First-principles data

According to r2SCAN+rVV10, Zn2BiN (Pnma) (NSP calculation) has an atomic volume of 18.6 Å3/atom.